Calculated properties

At the HSE level, a free-standing 2D crystal of Mg₂SiSe₆S (-1.5% in-plane biaxial strain) (remark: doubtful: the cells may differ in a second way, such as a distortion that only some of them made, so their differences needn't come from the stated change) shows a theoretical direct gap Eg,dir of 1.893 eV.

At the HSE level, ScAlO₃ (scandium orthoaluminate) (space group C2/m) (+1.6% equibiaxial strain in (001)) shows a theoretical direct gap Eg,dir of 6.375 eV.

According to mBJ, Pb₂HfTiO₆ (space group I4/m) has a theoretical direct gap Eg,dir of 3.107 eV.

According to rVV10, MgGe₂HfO₅ (space group P3m1) has a theoretical direct gap Eg,dir of 1.030 eV.